Calculations on a surface Ta atom (bonded to 5 N, and to Cl of the adsorbate; 0.7 Å below the adsorbate-free surface's top heavy atom; one of 2 alike) beside intact adsorbed MoO2Cl2 on TaN(100) (cubic, clean, distorted) (coverage 0.65 × 10¹⁴ cm⁻²) with RPBE ΔSCF on r²SCAN+rVV10 geometries (remark: its lab check passed, but had no case like this; the thin slab distorts; the surface is metastable, as it has a lower form; the slab is probably too thin, so it may be 0.4 eV off; its calibration, in a metal, may not carry over) yield a BE(Ta 4f7/2) relative to the Fermi edge with single-line experimental calibration of 23.97 eV.